MgCd3STe3 [R3m], (11-20) surface, 4.5 Å film by HISS → calculated smallest direct gap 3.363 eV
monoclinic Al6AsSb5 (1 0 0) [C2, monoclinic], d_slab = 19.3 Å by TPSS (remark: doubtful: it includes the strain energy of another functional's geometry) → surface energy 0.55 J/m2